Computed values

With DFT-HSE06, we obtain for BiTiRuO₆ (No. 149) a calculated smallest direct gap of 1.35 eV. Calculations on Li₄CaAs₂ (No. 166) with r2SCAN+rVV10 yield a calculated smallest direct gap of 2.28 eV. With DFT-HSE06, we obtain for Ba₃TeS₂ (No. 164) a calculated smallest direct gap of 2.64 eV and a calculated band gap with SOC of 2.04 eV. With DFT-HSE06, we obtain for MgHfSe₃ (No. 148) a calculated smallest direct gap of 2.53 eV and a calculated band gap with SOC of 1.91 eV.